Q: What does PBEsol ΔSCF on r²SCAN+rVV10 geometries give for a surface Y atom (bonded to 5 O, and to N of the adsorbate; 1.1 Å below the adsorbate-free surface's top heavy atom) beside the adsorbed product of the step OH* + aniline → NHPh* + H2O on hydroxylated (111) surface of bixbyite-type Y2O3 with a bridging OH coverage of 3.1 nm⁻² (surface coverage 0.52 nm⁻²) (remark: its lab check passed, but had no case like this; its calibration, in a metal, may not carry over; the product may have lower forms; less sure for a transition metal in a compound)?
A: The core-level Y 3d5/2 binding energy (from the vacuum level of the adsorbate-free surface, calibrated to one measured line) is 160.15 eV.